1. TiSnPtS4Se2 [Cm]: HSE06+D3 mixing energy relative to Sn2PtS4Se2 and Ti2PtS4Se2 in the Cm structure 15.00 meV atom⁻¹